Calculated properties

PBEsol on r2SCAN+rVV10 geometries run on wurtzite Al₀.₆₇Sc₀.₃₃N(0001) film sandwiched between two Ir(110) electrodes under short-circuit boundary conditions, 8 cation planes thick, ordered alloy with zigzag chains of the rarer cation, fcc Ir strained to fit the film, abrupt single-domain model (remark: the same calculation in r2SCAN+rVV10 missed its lab check; includes any change in the interface's bonding) finished: ΔΦ_B for electrons (P away from electrode − P toward electrode) = 0.58 eV